LDA predicts that Pb substituting for Zn in ZnTe (P6422) (1 in 12) (remark: doubtful: it includes the strain energy of another functional's geometry) has a substitution energy of 0.80 eV.

PBEsol gives the (010) surface of CrCo2 (Cmcm) (6.4 Å film) a surface energy of 3.46 J m-2.

PBEsol gives the (001) face of tetragonal Ge (P4<sub>2</sub>/mnm, No. 136) (H-passivated thin film, t = 10.0 Å) an electron affinity (EA) of 3.65 eV.

HSE06 predicts that monoclinic Hf<sub>10</sub>MoGe<sub>5</sub> (C2/m, No. 12) (near configuration) has a N(E) within ~0.4 eV of E<sub>F</sub> of 0.452 states/eV per atom.

PBEsol predicts that GeSiC (Cm) has a heat of formation of 0.35 eV per atom.

PBEsol+D3 predicts that the (001) surface of KCuS (Pnma) (12.4 Å film) has an ionization potential of 3.61 eV.

rVV10 predicts that a sheet of CdI2-type SiS<sub>2</sub> (2-layer-thick film) has an energy of cleavage of 0.38 J m-2.

optB88-vdW predicts that a neutral Ti antisite on the Al site (site 1 of 7) in tetragonal Ti<sub>5</sub>Al<sub>11</sub> (P4mm, No. 99) (32-atom supercell) has a N(E) within ~0.4 eV of E<sub>F</sub> of 0.537 states/eV per atom.

r²SCAN gives orthorhombic Nb<sub>5</sub>Pt (Cmmm, No. 65) a heat of formation of -0.27 eV per atom.

HSE06 gives orthorhombic Y<sub>6</sub>PdCu<sub>5</sub> (Cmmm, No. 65) a calculated band gap E<sub>g</sub> of 0.00 eV.

r2SCAN+D3(BJ) gives a Si substitutional on Ga in hexagonal GaAlTe<sub>2</sub> (P-6m2, No. 187) (substituted fraction x = 1/8) a substitution energy of 1.84 eV.

r²SCAN predicts that N substituting for C (site 2 of 6) in Ti2Ta2AlC3 (P3m1) (4.17% N) has a unit-cell parameter a of 3.094 angstrom, a lattice constant c of 23.84 angstrom, a mean dopant–neighbour distance over the 6 closest atoms of 2.157 angstrom and a change in average atomic volume of -0.178 %.